formula; system; theory; remark; shortest Al–H distance between the molecule and an inhibitor (Al in the molecule, H in the inhibitor) [Å]; precursor Al height relative to the top of the undisturbed layer (highest heavy atom) [Å]; net Bader charge of the adsorbed molecule [e]
amorphous SiO₂ with 4.1×10¹⁴ OH/cm²; "triisobutylaluminium adsorbed on a full inhibitor layer of (dimethylamino)trimethylsilane (bound by SiMe3(NMe2) + H* → SiC3H9* + C2H7N; 2.8 per nm²), 1.45 nm² periodic slab model"; r²SCAN+rVV10; "one patch of a glass that a learned potential made; the slab has a lower form"; 2.33; 1.7; 0.01
clean TiN(100); "trihydrido(trimethylamine)aluminium adsorbed on a full inhibitor layer of aniline (bound by aniline → C6H6N* + ½ H2; 4.5 per nm²), 1.78 nm² periodic slab model"; r²SCAN+rVV10; its electronic state is in doubt; 3.24; 3.8; 0.00